Formula	Space group	Functional	Enthalpy of formation [eV per atom]
W3HfScC5	P3m1	r²SCAN	-0.45
Li4AlO2	R-3m	r²SCAN	-1.63